Computed values

Crystal	System	Theory	Surface deformation energy [eV]	Adsorbate preparation energy [eV]	ΔE_int of the deformed adsorbate and slab [eV]	Nonlocal vdW term of the adsorption energy [eV]
MgCp2 adsorbed on a free monolayer of WS2	coverage 0.72 per nm², intact	r2SCAN+rVV10	0.00	0.00	-0.51	-0.36
EtOH adsorbed on bare ZrN(100)	coverage 0.73 per nm², intact	r2SCAN+rVV10	0.03	0.02	-1.06	-0.27